Calculated properties

Task: estimate the r2SCAN result for Al1 Cu1 Mg2 S4 (space group I-4, #82).
Answer: electron effective mass 0.27 electron masses